Crystal & Space group & System & Method & Remark & Result & lab value \\
\hline
Ba2Ca2Au4BiSb3 & Cm & - & HSE06 & doubtful: it includes the strain energy of another functional's geometry & E$_{f}$ -0.9 eV atom⁻¹ & - \\
YCo2Ge2 & P4/nmm & (100) surface, 4.0 Å film & LDA & doubtful: it includes the strain energy of another functional's geometry & γ$_{surf}$ 1.7 J m⁻² & - \\
Sn$_{2}$HfS$_{6}$ & - & Bi$_{Sn}$ in a sheet, sublattice concentration 1/8 & r2SCAN+rVV10 & doubtful & total magnetic moment per cell 0.498 μ_B; maximum site-projected spin moment 0.045 μ_B & - \\
Zr2V3Ir & P63/mmc & (10-10) surface, 8.9 Å film & HSE06 & doubtful: it includes the strain energy of another functional's geometry & γ$_{surf}$ 2.5 J m⁻² & - \\
SnGa$_{2}$Y$_{3}$Ge & Cm & - & r2SCAN & - & density of states within about 0.4 eV of the Fermi energy 0.529 states/eV per atom; shear modulus (VRH average) 44.86 GPa; VRH Young's modulus 112.3 GPa; formation energy referenced to the C2/m phases of Y$_{3}$Ga$_{2}$Ge$_{2}$ and Y$_{3}$Ga$_{2}$Sn$_{2}$ 6.228 meV per atom; Voigt-Reuss-Hill Poisson ratio ν$_{VRH}$ 0.252; longitudinal sound velocity v$_{l}$ (polycrystalline) 4.726 km s⁻¹ & - \\
Ca2MgPd3Sb4 & P-4m2 & Y substituting for Ca, 1 in 8 & PBEsol & - & density of states within about 0.4 eV of the Fermi energy 0.339 states/eV per atom & - \\
MnRbFrF$_{6}$ & F$\bar{4}$3m & - & HISS & - & maximum site-projected spin moment 2.684 μ_B & - \\
NiMnSm$_{2}$O$_{6}$ & P2$_{1}$/c & neutral Ni$_{Mn}$, 40 atoms per supercell, pure elements as reference & r2SCAN & doubtful: it includes the strain energy of another functional's geometry & E$_{form}$ 3.4 eV & - \\
tantalum metal (Ta) & P6$_{3}$/mmc & (0001) slab, thickness t = 5.0 Å & r2SCAN+D3(BJ)+SOC & - & γ$_{surf}$ 4.0 J m⁻² & Ta (bcc, Im-3m): mean surface energy 2.9 J/m² (value for 0 K) \\
(010)-oriented TiRb$_{2}$Br$_{4}$I$_{2}$ surface & C2/m & thickness t = 3.7 Å & AM05 & - & theoretical direct band gap 1.319 eV & - \\
Zn$_{2}$SiGeP$_{3}$Sb & P1 & - & r2SCAN & - & E$_{f}$ -0.2 eV atom⁻¹ & - \\
W$_{2}$Nb$_{2}$Ge$_{3}$Si$_{5}$ & Pmm2 & neutral Nb$_{W}$ (next to 6 Ge and 4 Si), simulation box of 24 atoms & TM & - & density of states within about 0.4 eV of the Fermi energy 0.269 states/eV per atom & - \\